Simulation summary

formula  space group  functional  result
C14H12O3  P-1, no. 2  r2SCAN+rVV10  electron density-of-states effective mass 4.4 m0; effective DOS Nc (T = 300 K) 2.3e+20 per cm³; CB1–CB2 separation 0.23 eV; effective hole mass 14 m0; density-of-states mass md* for holes 9.4 m0; valence band effective density of states Nv at 300 K 7.2e+20 per cm³
HgCs2Te2  I4/mmm, no. 139  HSE  calculated smallest direct gap 2.47 eV; bandgap calculated with spin–orbit coupling (SOC) 2.11 eV; calculated smallest same-k valence-to-conduction gap with SOC 2.20 eV
Ca2Mg3Pd2  C2/m  r²SCAN  C44 33.4 GPa; C55 22.4 GPa; C66 27.3 GPa; C15 2.5 GPa; C25 3.4 GPa; C35 5.2 GPa
americium nitride  Fm-3m, no. 225  r²SCAN  DOS at the Fermi level 1.02 per eV per atom
Mn3Cr2Si3O12  Ia-3d  r2SCAN+U  valence band effective density of states Nv at 300 K 1.2e+20 per cm³; energy separation to the next valence band of the same spin 0.00 eV; splitting between the highest spin-up and highest spin-down valence states 1.69 eV
LiCrVP2O8F2  P1, no. 1  r2SCAN+U  Curie transition temperature 19 K; magnetic transition temperature from mean-field theory (MFT) 32 K; Weiss constant θ 20 K; width of the magnon spectrum 21 meV; spin stiffness D 17 meV Å²; exchange stiffness 0.16 pJ/m
Sn4Ir3NiMg2  P-4m2, no. 115  r²SCAN  hyperbolic bandwidth 0.00 eV; mean imaginary dielectric constant ε₂ due to interband transitions at wavelengths of 800 to 2500 nm 37
Pt8Co2Mn  C2/m, no. 12  r²SCAN  net spin moment 0.97 μB per atom
Cu2Ba3O4Cl2  Pmma, no. 51  r²SCAN  first-order pressure coefficient of the electronic gap -12.5 meV/GPa; calculated hydrostatic deformation potential of the gap (dE_g/dlnV) 0.73 eV; calculated hydrostatic deformation potential of the lowest direct gap (dE/d ln V) 0.66 eV; relative change in magnetic moment per unit volumetric strain, (dM/M)/(dV/V) 0.05; bulk modulus (K) 58.6 GPa
NiYRbCl6  P312, no. 149  r2SCAN+U+rVV10  ab-plane effective electron mass 26 m0; electron m* (∥ c) 24 m0
V5Se2S6  C2/m, no. 12  r²SCAN  local magnetic moment on Se -0.11 μ_B
CuPtPd6  P4/mmm, no. 123  r²SCAN  Pd 4d projected DOS at the Fermi level (states/eV per Pd atom) 1.21; Pt 5d projected DOS at the Fermi level (states/eV per Pt atom) 1.63; Cu 3d projected DOS at the Fermi level (states/eV per Cu atom) 0.29
Cd2Au4Sr  I4/mmm, no. 139  r²SCAN  worst-axis ρ0λ 21.6 ×10⁻¹⁶ Ω m²
CuMn2CrO6  P1  r2SCAN+U  local magnetic moment on Cu -0.63 μ_B; local magnetic moment on Cr 2.30 μ_B
Cs2NpBr8  C2/m  HSE  calculated smallest direct gap 2.74 eV
KAu2O4  I41/a  HSE  calculated bandgap 0.00 eV